Te4Ti2Zr in C2/m, monoclinic | PET-MAD-S 1.6 (machine-learned potential) | volume 26.1 Å³ per atom
Cd2SeTe5Zn4 in P3m1, trigonal, neutral Cd vacancy defect (site 2 of 2), supercell size: 36 atoms, reference: pure elements | r2SCAN+D3(BJ) | formation energy 2.11 eV
CrRu2 in C2/m, monoclinic | DFT-PBEsol | formation energy 0.04 eV per atom
Cu4Ni2Sc in I4/mmm, tetragonal, (101) slab, 3.7 Å thick film | DFT-r2SCAN | surface energy 1.96 J/m²